First-principles data

compound  space group  system  functional  result
IrBa  R-3m  at 8 GPa  vdW-DF  average DOS within approximately ±0.2 eV of the Fermi level 0.633 states/eV per atom; mean magnitude of the group velocity on the Fermi surface 2.573 10⁵ m/s; maximum local spin moment 0.000 μ_B
Al3MgBa  I-4m2  -  optB88-vdW  average DOS within approximately ±0.2 eV of the Fermi level 0.360 states/eV per atom; Hill shear modulus 33.74 GPa; VRH Young's modulus 80.75 GPa; elastic tensor component C11 77.13 GPa; elastic tensor component C12 24.01 GPa; elastic tensor component C13 28.69 GPa
SrAuAs  P-6m2  -  HSE06 hybrid DFT  average DOS within approximately ±0.2 eV of the Fermi level 0.145 states/eV per atom
ordered Hf0.75Ti0.25P  P3m1  at 7.5 GPa  r2SCAN-L  average DOS within approximately ±0.2 eV of the Fermi level 0.289 states/eV per atom